DFT results

[DFT (PBEsol)] Na3SbO3 [I-43m], under 9 GPa pressure: lattice constant a = 9.026 Å, density = 4.312 g/cm³, mean distance to the nearest neighbour = 2.088 Å, shortest distance from Sb to its first shell of neighbours = 1.940 Å, longest distance from Sb to its first shell of neighbours = 1.940 Å, change in volume = -13.59 %